{"formula": "amorphous ZrO2 on amorphous SiO2", "case": "Zr atom (bonded to 8 O at 2.04 to 2.53 Å; 2.1 Å into the amorphous ZrO2 from the interface) in a stack", "xc": "PBEsol ΔSCF on HSE06 geometries", "remark": "atoms' shifts narrowly missed their lab check; one small model of the interface", "Zr 3d BE shift (reference: mean peak position inside the amorphous ZrO2 film) [eV]": 0.29, "initial-state ΔBE(Zr 3d) vs. mean line in the a-ZrO2 interior [eV]": 0.30, "final-state (relaxation) component of the Zr 3d chemical shift referenced to the mean peak position inside the amorphous ZrO2 [eV]": -0.01}
{"formula": "SrF2(111)", "case": "reaction Sr(acac)* + F* + Hacac(g) → Sr(acac)2* + HF(g) at a top Sr atom (originally bonded to 7 F), 1.29 nm² cell", "xc": "HSE06-D3(BJ)//r2SCAN+rVV10", "remark": "not checked against measurements; crowded by its periodic images", "reaction energy of the ligand's uptake [eV]": 0.19}
{"formula": "(Li, Zr)-codoped w-GaN with Li on 4.17% and Zr on 8.33% of cation sites", "case": "zero stress, one Ga42Zr4Li2N48 SQS supercell, best unconstrained minimum-energy path found for switching 48 f.u.", "xc": "r2SCAN+rVV10", "remark": "not checked against measurements", "polarisation switching barrier [meV per formula unit]": 95.0}
{"formula": "the gas-phase protolysis Ir(acac)(CO)2 + HN(CH3)2 → Ir(N(CH3)2)(CO)2 + Hacac", "case": "Hacac: acetylacetone (enol), acac: acetylacetonate", "xc": "ωB97X-D3(BJ)", "reacting Ir-O bond length in reactant 1 [Å]": 2.04, "MBO of the reacting Ir–O bond in reactant 1": 0.94, "Hirshfeld charge of Ir in the first reactant [e]": 0.09, "H–N bond length (reacting bond, second reactant) [Å]": 1.01, "H-N Mayer BO (reacting bond, reactant 2)": 0.98}
{"formula": "reaction [Au(H2O)4]³⁺ + C2H7NO ⇌ [Au(C2H8NO)(OH)(H2O)2]³⁺ + H2O in aqueous solution", "case": "ligand, in any protonation state: ethanolamine", "xc": "PBE0-D3(BJ)/SMD//B3LYP-D4 with no outer waters", "remark": "the same calculation in ωB97M-V/SMD missed its lab check; the method's mean absolute error on like measurements is 8.8 log units; a structure keeps a stray imaginary mode", "log10 of the stability constant at 25 °C": 30.6}
{"formula": "NH2/NH-terminated amorphous Si3N4 (4.3 NH2/nm², 4.3 NH/nm²)", "case": "tetrakis(ethylmethylamido)hafnium adsorbed on a full inhibitor layer of acetylacetone (enol) (bound by Hacac + NH2* → C5H7O2* + NH3; 3.4 per nm²), slab cell with a surface area of 1.16 nm²", "xc": "r2SCAN+rVV10", "remark": "one patch of a glass that a learned potential made; the slab has a lower form", "smallest separation between an Hf atom of the molecule and an O atom of an inhibitor [Å]": 2.42, "elevation of the precursor's Hf above the highest non-hydrogen atom of the undisturbed layer [Å]": 2.4, "Bader charge of the adsorbate [e]": 0.00}
{"formula": "Os", "sg": "P63/mmc", "case": "free-standing 4.1 nm thick (0001) film, 19 atomic layers, 300 K, current along [1-100]", "xc": "r²SCAN", "remark": "not checked against measurements; a lower magnetic state may have been missed", "width-normalized ballistic conductance [G₀/nm]": 62.4, "ballistic Landauer conductance per cross-sectional area G/A [×10¹⁵ S/m²]": 1.18, "ballistic conductance per unit area relative to bulk": 1.05, "relative conductivity σ/σ_bulk (constant-τ approximation, same τ for both)": 0.978}
{"formula": "•Si≡C_3 centre near the polar-face 4H-SiC/SiO2 interface", "case": "0.8 Å into the 4H-SiC from interface 1, the Si face, (0001), of 4H-SiC against SiO2, total charge 0, reaction: Si• + H2O → Si-OH + H", "xc": "r2SCAN+rVV10 + transition-state theory with a kT/h prefactor", "remark": "one path at one site in one model; the released atom ends up bonded, not free; not checked against measurements", "order of magnitude, log10(k/s⁻¹), of the forward rate with zero-point vibrational energy correction at 125 °C": -1.5, "order of magnitude, log10(k/s⁻¹), of the forward rate with zero-point vibrational energy correction at 400 °C": 4.6, "log10(k_rev/s⁻¹) with zero-point energy correction at 125 °C": -20.6, "log10(k_rev/s⁻¹) with zero-point energy correction at 400 °C": -6.7}